Computed values

When a free-standing (-111) slab of monoclinic (P21/c) HfO2 with 6 cation layers (clean film with 1 Be on the Hf sublattice and 1 O vacancy per cell (A = 44 Å²), Be in the cation layer nearest the vacuum) is calculated with PBEsol on r²SCAN+rVV10 geometries (remark: the same calculation in r2SCAN+rVV10 missed its lab check), the segregation energy from the film's middle (negative if favorable) is -1.971 eV per Be.